Computed values

Task: estimate the r²SCAN result for titanium rhodium arsenide (TiRhAs) (space group F-43m).
Answer: me* 0.62 m_0

Task: estimate the r²SCAN result for HgSc4Sb4S (space group R3m).
Answer: me* 0.45 m_0

Q: What does LDA give for Pb2Zn3S3Se2 (space group R3m)?
A: The me* is 0.70 m_0.

Q: What does r²SCAN give for beryllium zinc mercury sulfide (Be2ZnHgS4) (space group P-42m)?
A: The me* is 0.22 m_0.

Q: What does mTASK give for lanthanum lutetium tantalum oxide (LaLuTa2O8) (space group C2) (remark: doubtful)?
A: The me* is 1.55 m_0.

Q: What does LDA give for HgGaAlS3Se (space group P1)?
A: The me* is 0.18 m_0.

Q: What does r²SCAN give for lead tin zinc telluride (Pb2SnZnTe4) (space group Pm)?
A: The me* is 0.35 m_0.

Task: estimate the r²SCAN result for TiP2O6F2 (space group P-3) (remark: doubtful).
Answer: me* 2.02 m_0

Task: estimate the SOGGA11 result for zinc molybdenum nitride (ZnMoN2) (space group P63/mmc).
Answer: me* 0.56 m_0

Q: What does GGA-PBEsol give for hafnium platinum oxide (HfPt2O6) (space group P-31m) (remark: doubtful)?
A: The me* is 0.78 m_0.

Task: estimate the r²SCAN result for CaMg2AsBi (space group P3m1) (remark: doubtful).
Answer: me* 0.13 m_0

Task: estimate the LDA result for Al5NP3As (space group Imm2).
Answer: me* 0.28 m_0

Task: estimate the GGA-PBEsol result for HfTi2Pt4As4 (space group I-42m).
Answer: me* 0.33 m_0

Task: estimate the GGA-PBEsol result for Ga2SSe2 (space group Imm2).
Answer: me* 0.15 m_0

Q: What does HLE17 give for barium lead selenide (BaPbSe2) (space group R-3m)?
A: The me* is 0.33 m_0.

Q: What does r²SCAN give for AcAgOS (space group P4/nmm)?
A: The me* is 0.28 m_0.

Task: estimate the GGA-PBEsol result for Sr4PBiO (space group I4mm).
Answer: me* 0.23 m_0

Q: What does GLLB-SC give for lead mercury sulfide (Pb5HgS6) (space group P-3m1)?
A: The me* is 0.22 m_0.

Task: estimate the HLE17 result for RaPdF6 (space group R-3m) (remark: doubtful).
Answer: me* 2.49 m_0

Task: estimate the GGA-PBEsol result for MgZn4Se4Te (space group Cm).
Answer: me* 0.11 m_0

Task: estimate the r²SCAN+D3(BJ)-ATM result for strontium lanthanum zinc oxide (SrLa2ZnO5) (space group I4/mcm).
Answer: me* 0.89 m_0

Task: estimate the r²SCAN+D3(BJ) result for Si3GeS4Se4 (space group Imm2).
Answer: me* 0.34 m_0

Q: What does OFR2 give for barium palladium oxide (BaPdO3) (space group P63/mmc)?
A: The me* is 0.99 m_0.

Q: What does r²SCAN give for NaAgZnSiTe4 (space group I-4)?
A: The me* is 0.16 m_0.

Task: estimate the GGA-PBEsol result for Sr5SSe4 (space group I4/mmm) (remark: doubtful).
Answer: me* 0.38 m_0

Q: What does WC give for NaGeP (space group P63mc)?
A: The me* is 0.27 m_0.

Q: What does HISS give for BaSb2O6 (space group Pbam)?
A: The me* is 0.32 m_0.

Task: estimate the r²SCAN result for Ag4Br3I (space group I-42m).
Answer: me* 0.23 m_0

Q: What does GGA-PBEsol give for BaSeCl (space group Immm)?
A: The me* is 0.33 m_0.

Q: What does r²SCAN give for Si2SeO3 (space group C2)?
A: The me* is 0.44 m_0.

Task: estimate the WC result for Li2MgBr2Cl2 (space group Cmmm).
Answer: me* 0.32 m_0

Q: What does HSE06 give for yttrium gallium nitride (Y2Ga3N5) (space group Imm2)?
A: The me* is 0.81 m_0.